Calculated properties

LaPtGeN (P4/nmm) by PET-OMat-S (machine-learned potential) => enthalpy of formation -0.97 eV/atom